DFT results

* CaPd3V4O12 (Im-3), (321) surface: r2SCAN surface energy 0.9 J/m²
* BaSrCuSi (R3m): PBEsol shear modulus 11 GPa, Young's modulus 27 GPa
* In2AsS (No. 123), (1 1 0) facet: RPBE adsorption energy of CO by RPBE -0.02 eV
* Gd3MgRu2 (No. 123): r2SCAN elongation of the equilibrium shape 1, flatness of the equilibrium shape 1.55, share of the equilibrium shape on its main form of face 45 %, mean surface energy of the equilibrium shape 0.97 J/m², formation energy of a 5 nm particle -0.047 eV per atom, sphericity of the equilibrium shape 0.88
* Sc2Ge (No. 62): r2SCAN magnetic moment 0.0 μB per atom
* rhombohedral Ba2BiSbO6: HSE06 theoretical band gap 2.9 eV
* LaSbO4 (P21/c): r²SCAN+rVV10 formation energy -2.6 eV per atom
* Ni2V8O15 (No. 15): r²SCAN+U formation energy -2.3 eV per atom